Calculated properties

| compound | symmetry | system | theory | result |
|---|---|---|---|---|
| Be<sub>3</sub>S<sub>2</sub>Se<sub>2</sub>Zn | No. 160 | -4.5% biaxial strain in the (0001) plane, other dimensions held | DFT-r2SCAN | mean distance to the nearest neighbour 2.130 Å; shortest distance from Be to its first shell of neighbours 2.064 Å; longest distance from Be to its first shell of neighbours 2.180 Å |
| GeNi | No. 198 | on the lattice of NiSi | DFT-r2SCAN | mean distance to the nearest neighbour 2.339 Å; mean distance from the Ge site to its 7 nearest neighbours 2.392 Å |
| ordered InTe<sub>0.5</sub>Se<sub>0.5</sub> | No. 8 | +3% uniaxial strain along [010], other dimensions held | HSE06+D3 | mean distance to the nearest neighbour 2.732 Å; shortest distance from In to its first shell of neighbours 2.675 Å; longest distance from In to its first shell of neighbours 2.862 Å |
| Ag<sub>2</sub>GeS<sub>3</sub>TeZn | No. 8 | on the lattice of Ag2ZnSnS3Te | DFT-r2SCAN | mean distance to the nearest neighbour 2.410 Å; mean distance from the Ge site to its 4 nearest neighbours 2.366 Å |
| AsBa<sub>2</sub>PS<sub>6</sub> | No. 146 | on the lattice of Ca2AsPS6 | rVV10 | mean distance to the nearest neighbour 2.320 Å; mean distance from the Ba site to its 6 nearest neighbours 3.312 Å |
| Ge<sub>4</sub>Hf<sub>3</sub>TiZr<sub>4</sub> | No. 121 | on the lattice of Zr4TiNb3Ge4 | DFT-r2SCAN | mean distance to the nearest neighbour 2.759 Å; mean distance from the Hf site to its 8 nearest neighbours 2.760 Å |
| RuV<sub>3</sub> | No. 71 | on the lattice of Nb3Ru | DFT-r2SCAN | mean distance to the nearest neighbour 2.775 Å; mean distance from the V site to its 8 nearest neighbours 2.799 Å |
| CuPdTa | No. 187 | on the lattice of TaNiCu | DFT-r2SCAN | mean distance to the nearest neighbour 2.476 Å; mean distance from the Pd site to its 11 nearest neighbours 2.625 Å |